Computed values

compound	space group	system	method	remark	result
α-Ga2O3	R-3c	Sb on Ga's site, neutral, 1e20 defects/cm³	PBEsol (partly with r²SCAN force constants) + T-matrix and Boltzmann transport	the same calculation in r2SCAN missed its lab check	lattice thermal conductivity perpendicular to the c axis at 300 K 13.0 W/(m·K); phonon thermal conductivity parallel to the c-axis at T = 300 K 13.1 W/(m·K)
corundum (Al$_{2}$O$_{3}$)	-	Li interstitial (Li$_{\mathrm{i}}$), charge +1, no free-carrier scattering, averaged over directions	r²SCAN + T-matrix and Boltzmann transport	this method missed its lab check on dopants that give free carriers; the defect's scattering is probably a little low	lattice thermal conductivity (LTC) with 1 × 10^17 defects/cm^3 at T = 300 K 39.5 W/(m·K); κ$_{ph}$ (T = 300 K, n$_{def}$ = 1 × 10¹⁸ cm⁻³) 39.5 W/(m·K); phonon contribution to the thermal conductivity at 300 K with 1 × 10¹⁹ defects per cm³ 39.1 W/(m·K); lattice thermal conductivity κ$_{L}$ (300 K, 1e20 defects/cm³) 36.4 W/(m·K); phonon thermal conductivity at 300 K and a defect density of 1 × 10²¹ cm⁻³ 27.0 W/(m·K)
monoclinic HfO$_{2}$	P2$_{1}$/c, No. 14	H interstitial (H$_{\mathrm{i}}$), charge +1, no free-carrier scattering, 1e20 defects/cm³, axes a < b < c	HSE06 (partly with r²SCAN force constants) + T-matrix and Boltzmann transport	the same calculation in r2SCAN missed its lab check on dopants that give free carriers; the defect's scattering is probably a little low; the host's anharmonic force constants fit less well than usual	κ$_{ph}$ (∥ a, 300 K) 12.8 W/(m·K); κ$_{ph}$ (∥ b, T = 300 K) 13.7 W/(m·K); lattice thermal conductivity perpendicular to the ab plane at 300 K 10.9 W/(m·K)
bixbyite In$_{2}$O$_{3}$	Ia$\bar{3}$, No. 206	Ge on the In site (Ge$_{\mathrm{In}}$), S6-symmetric In site, charge +1, no free-carrier scattering, 1e20 defects/cm³	r²SCAN + T-matrix and Boltzmann transport	this method missed its lab check on dopants that give free carriers; the defect's scattering is probably a little low	κ$_{lat}$ at 300 K with the defect modeled as a pure force-constant perturbation 13.0 W/(m·K)